r²SCAN with spin–orbit coupling gives AgBSe2 (P-1) a r2SCAN gap with the coupling of 1.76 eV.
r²SCAN with spin–orbit coupling gives Pb3In2Br8 (C2/m) a r2SCAN gap with the coupling of 2.12 eV.
r²SCAN with spin–orbit coupling gives Rb2K2V2O7 (C2/m) a r2SCAN gap with the coupling of 3.87 eV.
r²SCAN with spin–orbit coupling predicts that Sr2ClF3 (P-3m1) has a r2SCAN gap with the coupling of 6.72 eV.